Simulation summary

When TiIrRhIn (space group I-4m2) is calculated with GGA-PBEsol (remark: without LO-TO splitting), the highest Γ-point phonon frequency is 241 cm-1.